{"compound": "H-modified Mo(110) (4.8 H nm⁻² added to the bare surface)", "system": "recoil ejection of Mo from the surface, kick along the outward normal to the Mo atom, which has 10 Mo-Mo and 2 Mo-H bonds to the surface and lies 1.10 Å below the highest atom, 0.84 nm² cell at 0 K, one trajectory after a recoil of 8.122 eV", "method": "r2SCAN molecular dynamics", "kinetic energy of Mo along the surface normal at t = 13.99 fs [eV]": 7.05, "kinetic energy of Mo along the surface normal at t = 27.19 fs [eV]": 5.88, "kinetic energy of Mo along the surface normal at t = 42.59 fs [eV]": 4.67, "kinetic energy of Mo along the surface normal at t = 60.19 fs [eV]": 3.42, "kinetic energy of Mo along the surface normal at t = 79.99 fs [eV]": 2.36, "kinetic energy of Mo along the surface normal at t = 106.39 fs [eV]": 1.46}